We ran optB88-vdW//rev-vdW-DF2 on Me-amd adsorbed on Cu(111) (Me-amd: N,N'-dimethylacetamidinate) (remark: the same calculation in rev-vdW-DF2 missed its lab check) and found that its formation energy (against CH4(g), NH3(g) and H2(g)) is 3.61 eV. We ran LDA on In-doped wurtzite GaN with In on 33.3% of cation sites (-1% biaxially strained (0001) film, disorder represented by a single Ga32In16N48 SQS, concerted polarization flip through the flat-layered hexagonal structure) (remark: not checked against measurements) and found that its switching barrier is 573.0 meV per formula unit, its energy of the reversed state relative to the start, with the dopants left in place is 0.1 meV per formula unit and its spontaneous polarization (half the charge switched along c) is 130.8 μC/cm².